First-principles data

## tetragonal ScPd$_9$Ag$_2$ in P4/mmm, no. 123
r2SCAN meta-GGA results
Sc-site V$_{zz}$: -0.28 ×10²¹ V/m²
(V$_{xx}$ − V$_{yy}$)/V$_{zz}$ at the Sc site: 0.00
modulus of the scandium nuclear quadrupole coupling e²Qq/h: 1.49 MHz
highest pure quadrupole resonance frequency of scandium: 0.319 MHz
Ag-site V$_{zz}$: 0.49 ×10²¹ V/m²
(V$_{xx}$ − V$_{yy}$)/V$_{zz}$ at the Ag site: 0.00

## Sc2Zr in Cmcm
r2SCAN meta-GGA results
Sc-site V$_{zz}$: 2.18 ×10²¹ V/m²
(V$_{xx}$ − V$_{yy}$)/V$_{zz}$ at the Sc site: 0.29
modulus of the scandium nuclear quadrupole coupling e²Qq/h: 11.6 MHz
highest pure quadrupole resonance frequency of scandium: 2.46 MHz
Zr-site V$_{zz}$: 4.46 ×10²¹ V/m²
(V$_{xx}$ − V$_{yy}$)/V$_{zz}$ at the Zr site: 0.27

## cubic LiCo$_5$Se$_8$ in F-43m, no. 216
r2SCAN meta-GGA results
Li-site V$_{zz}$: 0.00 ×10²¹ V/m²

## monoclinic C$_5$HN$_7$ in P2$_1$/c, no. 14
r²SCAN+rVV10 results
H-site V$_{zz}$: 2.71 ×10²¹ V/m²
(V$_{xx}$ − V$_{yy}$)/V$_{zz}$ at the H site: 0.17
modulus of the hydrogen nuclear quadrupole coupling e²Qq/h: 0.187 MHz
highest pure quadrupole resonance frequency of hydrogen: 0.148 MHz

## cubic Ag$_3$Zn$_4$F$_{12}$ in Im-3, no. 204
r2SCAN meta-GGA results
F-site V$_{zz}$: -7.14 ×10²¹ V/m²
(V$_{xx}$ − V$_{yy}$)/V$_{zz}$ at the F site: 0.81

## Hf6Rh5Zn in Immm
r2SCAN meta-GGA results
Zn-site V$_{zz}$: -0.46 ×10²¹ V/m²
(V$_{xx}$ − V$_{yy}$)/V$_{zz}$ at the Zn site: 0.96
modulus of the zinc nuclear quadrupole coupling e²Qq/h: 1.34 MHz
highest pure quadrupole resonance frequency of zinc: 0.358 MHz

## Ba3Zn2In4 in C2/m
r2SCAN meta-GGA results
Zn-site V$_{zz}$: 10.8 ×10²¹ V/m²
(V$_{xx}$ − V$_{yy}$)/V$_{zz}$ at the Zn site: 0.12
modulus of the zinc nuclear quadrupole coupling e²Qq/h: 31.9 MHz
highest pure quadrupole resonance frequency of zinc: 9.55 MHz

## hexagonal BaHf$_3$N$_4$ in P6$_3$/mmc, no. 194
r2SCAN meta-GGA results
Ba-site V$_{zz}$: -36.0 ×10²¹ V/m²
(V$_{xx}$ − V$_{yy}$)/V$_{zz}$ at the Ba site: 0.00
modulus of the barium nuclear quadrupole coupling e²Qq/h: 206 MHz
highest pure quadrupole resonance frequency of barium: 103 MHz

## orthorhombic Mg$_2$NiO$_3$ in Immm, no. 71
r²SCAN+U results
Mg-site V$_{zz}$: -0.054 ×10²¹ V/m²
(V$_{xx}$ − V$_{yy}$)/V$_{zz}$ at the Mg site: 0.95
modulus of the magnesium nuclear quadrupole coupling e²Qq/h: 0.257 MHz
highest pure quadrupole resonance frequency of magnesium: 0.069 MHz
Ni-site V$_{zz}$: 0.191 ×10²¹ V/m²
(V$_{xx}$ − V$_{yy}$)/V$_{zz}$ at the Ni site: 0.74

## orthorhombic Mg$_4$NiGa$_3$ in Pmm2, no. 25
r2SCAN meta-GGA results
Ni-site V$_{zz}$: -0.73 ×10²¹ V/m²
(V$_{xx}$ − V$_{yy}$)/V$_{zz}$ at the Ni site: 0.78
modulus of the nickel nuclear quadrupole coupling e²Qq/h: 2.84 MHz
highest pure quadrupole resonance frequency of nickel: 1.56 MHz

## Zr2In9 in P-3m1
r2SCAN meta-GGA results
Zr-site V$_{zz}$: 0.31 ×10²¹ V/m²
(V$_{xx}$ − V$_{yy}$)/V$_{zz}$ at the Zr site: 0.00
modulus of the zirconium nuclear quadrupole coupling e²Qq/h: 1.33 MHz
highest pure quadrupole resonance frequency of zirconium: 0.400 MHz

## Ti2NbN in R-3m
r2SCAN meta-GGA results
Ti-site V$_{zz}$: -0.03 ×10²¹ V/m²
Nb-site V$_{zz}$: -2.24 ×10²¹ V/m²
(V$_{xx}$ − V$_{yy}$)/V$_{zz}$ at the Nb site: 0.00
modulus of the niobium nuclear quadrupole coupling e²Qq/h: 17.4 MHz
highest pure quadrupole resonance frequency of niobium: 2.89 MHz
N-site V$_{zz}$: -0.15 ×10²¹ V/m²

## tetragonal Pd$_5$Cu$_4$Al in P4/mmm, no. 123
r2SCAN meta-GGA results
Al-site V$_{zz}$: 0.11 ×10²¹ V/m²
(V$_{xx}$ − V$_{yy}$)/V$_{zz}$ at the Al site: 0.00
modulus of the aluminum nuclear quadrupole coupling e²Qq/h: 0.389 MHz
highest pure quadrupole resonance frequency of aluminum: 0.117 MHz

## La3GaSe6 in Cmc21
r²SCAN+rVV10 results
Ga-site V$_{zz}$: 2.02 ×10²¹ V/m²
(V$_{xx}$ − V$_{yy}$)/V$_{zz}$ at the Ga site: 0.52
modulus of the gallium nuclear quadrupole coupling e²Qq/h: 8.37 MHz
highest pure quadrupole resonance frequency of gallium: 4.36 MHz

## orthorhombic Dy$_3$NSe$_3$ in Pnma, no. 62
r2SCAN meta-GGA results
N-site V$_{zz}$: -1.15 ×10²¹ V/m²
(V$_{xx}$ − V$_{yy}$)/V$_{zz}$ at the N site: 0.31
modulus of the nitrogen nuclear quadrupole coupling e²Qq/h: 0.568 MHz
highest pure quadrupole resonance frequency of nitrogen: 0.470 MHz

## tetragonal Cu$_2$MgTiS$_4$ in I-42m, no. 121
r2SCAN meta-GGA results
S-site V$_{zz}$: 1.80 ×10²¹ V/m²
(V$_{xx}$ − V$_{yy}$)/V$_{zz}$ at the S site: 0.95
modulus of the sulfur nuclear quadrupole coupling e²Qq/h: 3.02 MHz
highest pure quadrupole resonance frequency of sulfur: 1.72 MHz

## monoclinic Ta$_3$Nb$_2$W$_4$ in C2/m, no. 12
r2SCAN meta-GGA results
Nb-site V$_{zz}$: 2.75 ×10²¹ V/m²
(V$_{xx}$ − V$_{yy}$)/V$_{zz}$ at the Nb site: 1
modulus of the niobium nuclear quadrupole coupling e²Qq/h: 21.3 MHz
highest pure quadrupole resonance frequency of niobium: 3.25 MHz

## monoclinic La$_6$Ge$_3$SeS$_2$ in C2/m, no. 12
r²SCAN+rVV10 results
Se-site V$_{zz}$: -3.10 ×10²¹ V/m²
(V$_{xx}$ − V$_{yy}$)/V$_{zz}$ at the Se site: 0.27
S-site V$_{zz}$: -1.35 ×10²¹ V/m²
(V$_{xx}$ − V$_{yy}$)/V$_{zz}$ at the S site: 0.12
modulus of the sulfur nuclear quadrupole coupling e²Qq/h: 2.27 MHz
highest pure quadrupole resonance frequency of sulfur: 1.14 MHz

## WMoFeB2 in Imm2
r2SCAN meta-GGA results
W-site V$_{zz}$: 2.02 ×10²¹ V/m²
(V$_{xx}$ − V$_{yy}$)/V$_{zz}$ at the W site: 0.65
Mo-site V$_{zz}$: 1.51 ×10²¹ V/m²
(V$_{xx}$ − V$_{yy}$)/V$_{zz}$ at the Mo site: 0.14
modulus of the molybdenum nuclear quadrupole coupling e²Qq/h: 0.802 MHz
highest pure quadrupole resonance frequency of molybdenum: 0.240 MHz

## hexagonal LaMgAl in P-62m, no. 189
r2SCAN meta-GGA results
La-site V$_{zz}$: 10.0 ×10²¹ V/m²
(V$_{xx}$ − V$_{yy}$)/V$_{zz}$ at the La site: 0.69
modulus of the lanthanum nuclear quadrupole coupling e²Qq/h: 49.8 MHz
highest pure quadrupole resonance frequency of lanthanum: 10.1 MHz
Mg-site V$_{zz}$: -0.33 ×10²¹ V/m²
(V$_{xx}$ − V$_{yy}$)/V$_{zz}$ at the Mg site: 0.40

## cubic Ni$_{21}$Sb$_2$P$_6$ in Fm-3m, no. 225
r2SCAN meta-GGA results
Sb-site V$_{zz}$: 0.00 ×10²¹ V/m²
P-site V$_{zz}$: 1.79 ×10²¹ V/m²
(V$_{xx}$ − V$_{yy}$)/V$_{zz}$ at the P site: 0.00

## monoclinic CsV$_5$Se$_8$ in C2/m, no. 12
r2SCAN meta-GGA results
Cs-site V$_{zz}$: 9.47 ×10²¹ V/m²
(V$_{xx}$ − V$_{yy}$)/V$_{zz}$ at the Cs site: 0.39
modulus of the cesium nuclear quadrupole coupling e²Qq/h: 0.785 MHz
highest pure quadrupole resonance frequency of cesium: 0.166 MHz

## tetragonal KBaAmO$_4$ in I4mm, no. 107
r2SCAN meta-GGA results
K-site V$_{zz}$: -0.99 ×10²¹ V/m²
(V$_{xx}$ − V$_{yy}$)/V$_{zz}$ at the K site: 0.00
modulus of the potassium nuclear quadrupole coupling e²Qq/h: 1.44 MHz
highest pure quadrupole resonance frequency of potassium: 0.720 MHz
Ba-site V$_{zz}$: -9.12 ×10²¹ V/m²
(V$_{xx}$ − V$_{yy}$)/V$_{zz}$ at the Ba site: 0.00

## rhombohedral Zr$_2$PdAl$_3$ in R-3m, no. 166
r2SCAN meta-GGA results
Zr-site V$_{zz}$: 1.20 ×10²¹ V/m²
(V$_{xx}$ − V$_{yy}$)/V$_{zz}$ at the Zr site: 0.00
modulus of the zirconium nuclear quadrupole coupling e²Qq/h: 5.10 MHz
highest pure quadrupole resonance frequency of zirconium: 1.53 MHz
Pd-site V$_{zz}$: 3.65 ×10²¹ V/m²
(V$_{xx}$ − V$_{yy}$)/V$_{zz}$ at the Pd site: 0.00

## tetragonal La$_3$Nb$_2$N$_5$Se$_2$ in I4/mmm, no. 139
r2SCAN meta-GGA results
Nb-site V$_{zz}$: 14.5 ×10²¹ V/m²
(V$_{xx}$ − V$_{yy}$)/V$_{zz}$ at the Nb site: 0.00
modulus of the niobium nuclear quadrupole coupling e²Qq/h: 112 MHz
highest pure quadrupole resonance frequency of niobium: 18.7 MHz
Se-site V$_{zz}$: 6.39 ×10²¹ V/m²
(V$_{xx}$ − V$_{yy}$)/V$_{zz}$ at the Se site: 0.00

## C4H9NO3 in P212121
r²SCAN+rVV10 results
N-site V$_{zz}$: 2.66 ×10²¹ V/m²
(V$_{xx}$ − V$_{yy}$)/V$_{zz}$ at the N site: 0.21
modulus of the nitrogen nuclear quadrupole coupling e²Qq/h: 1.31 MHz
highest pure quadrupole resonance frequency of nitrogen: 1.05 MHz

## orthorhombic Ag$_6$Zn$_5$In in Cmmm, no. 65
r2SCAN meta-GGA results
In-site V$_{zz}$: -1.42 ×10²¹ V/m²
(V$_{xx}$ − V$_{yy}$)/V$_{zz}$ at the In site: 0.72
modulus of the indium nuclear quadrupole coupling e²Qq/h: 26.6 MHz
highest pure quadrupole resonance frequency of indium: 4.24 MHz

## monoclinic AgCuP$_2$O$_6$ in C2/c, no. 15
r2SCAN meta-GGA results
P-site V$_{zz}$: -7.47 ×10²¹ V/m²
(V$_{xx}$ − V$_{yy}$)/V$_{zz}$ at the P site: 0.51

## rhombohedral C$_{33}$H$_{33}$Fe$_3$MoO$_3$P$_3$ in R3, no. 146
r²SCAN+rVV10 results
P-site V$_{zz}$: -8.96 ×10²¹ V/m²
(V$_{xx}$ − V$_{yy}$)/V$_{zz}$ at the P site: 0.07
O-site V$_{zz}$: -0.42 ×10²¹ V/m²
(V$_{xx}$ − V$_{yy}$)/V$_{zz}$ at the O site: 0.20
modulus of the oxygen nuclear quadrupole coupling e²Qq/h: 0.258 MHz
highest pure quadrupole resonance frequency of oxygen: 0.077 MHz

## tetragonal ordered Rb$_{0.5}$K$_{0.5}$InPb in P4mm, no. 99
r2SCAN meta-GGA results
Rb-site V$_{zz}$: -0.35 ×10²¹ V/m²
(V$_{xx}$ − V$_{yy}$)/V$_{zz}$ at the Rb site: 0.00
modulus of the rubidium nuclear quadrupole coupling e²Qq/h: 1.14 MHz
highest pure quadrupole resonance frequency of rubidium: 0.568 MHz
K-site V$_{zz}$: 0.40 ×10²¹ V/m²
(V$_{xx}$ − V$_{yy}$)/V$_{zz}$ at the K site: 0.00

## hexagonal LaMg$_6$Ag$_4$ in P-6m2, no. 187
r2SCAN meta-GGA results
La-site V$_{zz}$: -6.28 ×10²¹ V/m²
(V$_{xx}$ − V$_{yy}$)/V$_{zz}$ at the La site: 0.00
modulus of the lanthanum nuclear quadrupole coupling e²Qq/h: 31.3 MHz
highest pure quadrupole resonance frequency of lanthanum: 6.70 MHz

## LiVOF4 in P21/c
r2SCAN meta-GGA results
Li-site V$_{zz}$: -0.037 ×10²¹ V/m²
(V$_{xx}$ − V$_{yy}$)/V$_{zz}$ at the Li site: 0.95
modulus of the lithium nuclear quadrupole coupling e²Qq/h: 0.036 MHz
highest pure quadrupole resonance frequency of lithium: 0.020 MHz
V-site V$_{zz}$: 1.86 ×10²¹ V/m²
(V$_{xx}$ − V$_{yy}$)/V$_{zz}$ at the V site: 0.72